formula, space group, theory, result
C19H14NP, "P-1, no. 2", r2SCAN+rVV10, conduction-band effective mass at 11° to the b direction 2.9 m₀; effective electron mass at 20° to the a* axis 15 m₀
Cd2Ca2KSb3, "Pnma, no. 62", r2SCAN+rVV10, electron mass parallel to the b-axis 0.12 m₀; electron effective mass along c 0.45 m₀; electron effective mass along [100] 0.90 m₀
VBa2Se3F2, "Pnma, no. 62", r2SCAN meta-GGA, electron effective mass along [100] 2.9 m₀; electron effective mass along c 12 m₀
C13H11BrO2, "P21, no. 4", r2SCAN+rVV10, electron effective mass along a direction 2° from the reciprocal axis c* 5.3 m₀; electron mass parallel to the b-axis 14 m₀; electron effective mass at 2° from the a axis 24 m₀
C12H12BrIO2, P-1, r2SCAN+rVV10, electron effective mass at 12° from [1−1−1] 5.4 m₀; effective electron mass at 13° to the a* axis 12 m₀; electron effective mass at 15° from [01−1] 30 m₀
Ru3K2O8, "C2/m, no. 12", r2SCAN meta-GGA, electron effective mass along c 2.9 m₀; electron mass parallel to the b-axis 8.1 m₀
K3GeO3NH2, "P-1, no. 2", r2SCAN meta-GGA, electron effective mass at 11° from [011] 0.42 m₀; electron mass transverse to that direction 0.47 m₀
RbTlCaF4, I4mm, r2SCAN meta-GGA, electron mass m* in the basal (ab) plane 0.50 m₀
LiCsP2O6, "Fdd2, no. 43", r2SCAN meta-GGA, electron effective mass along c 0.51 m₀; electron effective mass along [100] 0.52 m₀; electron mass parallel to the b-axis 0.52 m₀
RbPuO6Se, "P1, no. 1", r2SCAN meta-GGA, electron effective mass at 2° from the a axis 22 m₀
Hg3RbBr7, "C2/m, no. 12", r2SCAN+rVV10, electron effective mass at 14° from [10−1] 0.22 m₀; electron mass parallel to the b-axis 0.65 m₀; electron effective mass at 4° from [101] 0.85 m₀
CsTiGeI6, C2, r2SCAN+U+rVV10, effective electron mass at 3° to the a* axis 3.5 m₀; electron mass parallel to the b-axis 22 m₀; effective electron mass at 3° to the c direction 24 m₀
Cr8MnZn3Se16, "R3m, no. 160", r2SCAN meta-GGA, electron mass m* in the basal (ab) plane 0.60 m₀; electron effective mass along c 0.64 m₀
NH5Br2, "Imm2, no. 44", r2SCAN+rVV10, electron effective mass along c 0.26 m₀; electron effective mass along [100] 0.49 m₀; electron mass parallel to the b-axis 0.54 m₀
KBaCuH4, P21/m, r2SCAN meta-GGA, electron mass parallel to the b-axis 0.61 m₀; electron effective mass along a direction 7° from the reciprocal axis c* 0.73 m₀; electron effective mass at 7° from the a axis 1.1 m₀
Cs2TiSe2S, P-1, r2SCAN+rVV10, electron effective mass along [100] 4.8 m₀